Task: estimate the HSE06 hybrid DFT result for the hafnium aluminum silicide Hf₂AlSi₂ (space group Immm) ((010) in-plane biaxial strain of -0.8%).
Answer: N(E) within ~0.2 eV of E_F 0.327 states/eV per atom, E(ε) − E(0) 1.781 meV per atom and average in-plane stress (σ_xx + σ_yy)/2 (tensile > 0) -2.210 GPa

Task: estimate the DFT (PBEsol) result for the palladium silicide Pd₃Si₂ (space group R3̄m) ((0001) in-plane biaxial strain of -2.4%).
Answer: average volume per atom 13.6 Å3/atom